DFT results

double perovskite Ca2AlNbO6; r2SCAN meta-GGA; √⟨u_a²⟩ of Nb at 298 K 0.053 Å; root-mean-square displacement of niobium atoms along b at 298 K 0.053 Å; u_rms,∥c(Nb, 298 K) 0.052 Å; √⟨u_a²⟩ of O at 298 K 0.074 Å; root-mean-square displacement of oxygen atoms along b at 298 K 0.076 Å; u_rms,∥c(O, 298 K) 0.074 Å
Cd1 In1 S1 Sb1 in No. 160, at 600 K; r2SCAN+rVV10; cubic anharmonic force as a percentage of the harmonic force at classical thermal displacements 29; percentage contribution of four-phonon processes to the scattering of heat-carrying phonons 40; coherence contribution to lattice thermal conductivity in percent 3